DFT results

Task: estimate the r2SCAN+rVV10 result for La-doped, O-deficient tetragonal HfO2 (P42/nmc) with La on 12.5% of cation sites and compensating vacancies on 3.12% of O sites (in-plane lattice fixed to the polar phase's (111) plane at +2% biaxial strain, most stable orientation of this phase, one Hf28La4O62 special quasirandom structure) (remark: the tetragonal cell is distorted, and is tetragonal only on average).
Answer: volume/cation 34.81 Å³ and average in-plane stress (positive = tensile, negative = compressive) 2.6 GPa

Q: What does r2SCAN+rVV10 give for Al-doped, O-deficient tetragonal Hf0.5Zr0.5O2 (P42/nmc) with Al on 6.25% of cation sites and compensating vacancies on 1.56% of O sites (in-plane lattice fixed to the polar phase's (111) plane at +3% biaxial strain, most stable orientation of this phase, one Hf15Zr15Al2O63 special quasirandom structure) (remark: the tetragonal cell is distorted, and is tetragonal only on average)?
A: The volume/cation is 33.86 Å³ and the average in-plane stress (positive = tensile, negative = compressive) is 3.2 GPa.

Task: estimate the r2SCAN+rVV10 result for the polar Pca2₁ phase of ZrO2 with 6.25 cat.% Ce ((111) layer under equibiaxial strain of 0%, one Zr30Ce2O64 special quasi-random cell, domain-wall-free polarization reversal through the tetragonal phase).
Answer: volume per cation site at the transition state 34.36 Å³ and calculated energy gap (at the transition state) 2.59 eV

Task: estimate the r2SCAN+rVV10 result for Pca21-phase ZrO2 with Ta on 12.5% and vacancies on 3.12% of the cation sites, the vacancies compensating the dopant charge (no applied stress, one quasirandom Zr27Ta4O64 supercell, single-domain homogeneous reversal, Pbcm-mediated, O crossing from one side of the cation planes to the other).
Answer: volume per cation site at the transition state 32.78 Å³ and calculated energy gap (at the transition state) 3.74 eV

Q: What does r2SCAN+rVV10 give for Pca2₁ HfO2 with 12.5% In on cation sites, compensated by vacancies on 3.12% of O sites (stress-free boundary conditions, one quasirandom Hf28In4O62 simulation cell, whole-cell polarization switching that swaps polar and spacer layers)?
A: The volume per cation site at the transition state is 33.43 Å³ and the calculated energy gap (at the transition state) is 4.21 eV.

Q: What does r2SCAN+rVV10 give for polar orthorhombic (Pca21) Hf0.5Zr0.5O2 ((001) film at +2% biaxial strain, one quasi-random Hf16Zr16O64 cell)?
A: The volume/cation is 34.45 Å³, the mean polar off-site displacement of the anion sublattice from fluorite is 0.264 Å and the average in-plane stress (positive = tensile, negative = compressive) is 8.5 GPa.

Q: What does r2SCAN+rVV10 give for wurtzite-type AlN with magnesium substituted on 16.7% and titanium on 16.7% of the cation sites ((0001) layer biaxially strained by +3%, one Al32Mg8Ti8N48 quasirandom cell, no configurational averaging)?
A: The volume/cation is 22.54 Å³, the unit-cell c/a ratio is 1.474, the u_avg (wurtzite internal parameter) is 0.4019 and the average in-plane stress (positive = tensile, negative = compressive) is 9.1 GPa.

Task: estimate the r2SCAN+rVV10 result for gallium- and scandium-doped Pca2_1 Hf0.5Zr0.5O2 with the two dopants on 6.25% and 6.25% of the cation sites respectively and 3.12% of the O sites vacant for charge compensation (zero stress, single Hf14Zr14Ga2Sc2O62 SQS, lowest-energy unconstrained switching path found, 32 f.u. reversed) (remark: a more distorted form of the stress-free polar phase is lower).
Answer: volume per cation site at the transition state 33.23 Å³ and calculated energy gap (at the transition state) 3.86 eV